Computed values

In₂Ti₃, (10-11)-oriented slab, parent-cubic {411} orientation, with a thickness of about 8 Å | HSE | density of states N(E) averaged over approximately E_F ± 0.2 eV: 0.413 states/eV per atom | spin polarization near E_F: -13.72 % | largest atomic spin magnetic moment: 1.283 Bohr magnetons